DFT results

Crystal  Space group  Theory  Remark  Result
FrFeF4  Pmma  r²SCAN+U  -  D_calc 5.70 g/cm^3; energy above the convex hull of competing phases -26 meV atom⁻¹
KReI6  P-1  r²SCAN+rVV10  the magnetic order is undecided  maximum magnetic moment on an individual atom 1.84 μB; saturation magnetic polarisation Js 0.08 T; absolute value of the spin polarization at EF 32 %; energy by which FM order is favored over the best competing order 3.2 meV per magnetic atom